Computed values

Q: What does MS-B86bl give for a W_In center in silver indium diselenide [R-3m] (1/7 substitution) (remark: doubtful: it includes the strain energy of another functional's geometry)?
A: The substitution energy is 2.03 eV.

Task: estimate the r²SCAN result for a Ba_La center (6-fold site) in Al4La3Si6 [P-3m1] (1/12 substitution).
Answer: substitution energy 0.84 eV